crystal & case & theory & remark & removal energy (at the easiest site found, with any ligands taken from the surface) [eV] \\
\hline
Si0.5Ge0.5(100)-(2×1), with one H on each dimer atom, after adsorbing 4.9 HCl per nm² & removal of one surface atom as SiCl4(g), 1.23 nm² cell & r²SCAN+rVV10 & not checked against measurements; a rebuilt layer, which a real surface needn't reach; an upper bound; one random arrangement of the alloy & 1.71 \\
Si(100)-(2×1):H (one H on each dimer atom) with 5.1 H per nm² replaced by Cl & removal of one surface atom as SiCl4(g), 1.18 nm² cell & r²SCAN+rVV10 & not checked against measurements; an upper bound & 5.98 \\